SiFCH$_{3}$ on a tetragonal MoSi$_{2}$(110) surface terminated by both Mo and Si atoms was studied in rev-vdW-DF2, where its smallest bond length between Si of the adsorbate and Mo of the surface equals 2.40 Å, its internal C-H bond length of the adsorbate equals 1.10 Å, its internal C-Si bond length of the adsorbate equals 1.88 Å and its internal Si-F bond length of the adsorbate equals 1.64 Å.
Within rev-vdW-DF2, SiH2I adsorbed on Si-terminated Mo3Si(110) precovered with 3.0 CO per nm² (1.35 nm² cell) (remark: an adsorbed state may be short-lived) is found to have a smallest bond length between Si of the adsorbate and Mo of the surface of 2.49 Å, a shortest Si_ads–Si_surf distance of 2.65 Å, a smallest bond length between H of the adsorbate and Mo of the surface of 1.85 Å, a smallest bond length between I of the adsorbate and Si of the surface of 2.87 Å, a longest Si-H bond length in the adsorbate of 1.68 Å and an internal Si-I bond length of the adsorbate of 2.71 Å.